Task: estimate the r²SCAN result for Ti3NbC4 (Cmmm).
Answer: λL (clean limit) 45 nm, intrinsic coherence length ξ0 (r²SCAN, SOC-corrected where applicable) 750 nm, λ⟨ω²⟩ (r2SCAN, with any SOC correction) 1157 meV² and r2SCAN logarithmically averaged phonon energy ħω_log, with the spin-orbit coupling correction if any 42.6 meV